DFT results

r2SCAN meta-GGA run on Sc2HfIr3Ge3 in Amm2 finished: mean Bader effective charge Q_B of Sc = 1.61 e, mean Bader effective charge Q_B of Hf = 1.73 e, mean Bader effective charge Q_B of Ir = -1.20 e, mean Bader effective charge Q_B of Ge = -0.45 e
r2SCAN meta-GGA run on AgZrF6 in P-1 finished: mean Bader effective charge Q_B of Ag = 1.37 e, mean Bader effective charge Q_B of Zr = 2.89 e, mean Bader effective charge Q_B of F = -0.71 e